{"formula": "low-density amorphous InGaZnO4 (5.53 g/cm³)", "case": "Ga atom (bonded to 5 O at 1.84 to 2.26 Å), defect-free, melt-quenched sample 8", "xc": "r2SCAN with semicore states", "remark": "such values missed their lab check; a learned potential made the glass", "⁷¹Ga quadrupole coupling constant (C_Q) [MHz]": -15.3}
{"formula": "non-crystalline In–Ga–Zn oxide with [In]:[Ga]:[Zn] = 1:3:2", "case": "Ga atom (bonded to 4 O at 1.82 to 1.87 Å), defect-free, melt-quenched sample 2", "xc": "r2SCAN meta-GGA", "remark": "such values missed their lab check; a learned potential made the glass", "⁷¹Ga quadrupole coupling constant (C_Q) [MHz]": -6.7, "asymmetry parameter η of the electric field gradient tensor": 0.85}
{"formula": "amorphous form of Ga2O3", "case": "Ga atom (bonded to 4 O at 1.81 to 1.87 Å) (the lower in coupling of 2 such), defect-free, melt-quenched sample 1", "xc": "r2SCAN with semicore states", "remark": "such values missed their lab check; a learned potential made the glass", "⁷¹Ga quadrupole coupling constant (C_Q) [MHz]": -18.9}